DFT results

| Formula | Space group | Functional | Remark | Result |
|---|---|---|---|---|
| ordered Sn0.5Ge0.5O2 | Cmmm | HSE06 | - | theoretical minimum direct band gap 2.97 eV |
| Al2Ge2O7 | C2/c | r2SCAN | without LO-TO splitting | highest-frequency Γ mode without LO–TO splitting 981 1/cm |
| InZn2AgTe4 | I-42m | PBEsol, with the gap widened to HSE06's | - | optical dielectric constant ε_∞ with the gap opened to match HSE06 8.4; static dielectric constant with the band gap corrected to the HSE06 value 11.0 |
| Zn3LiNaO4 | Cm | r2SCAN | - | enthalpy of formation -1.67 eV per atom |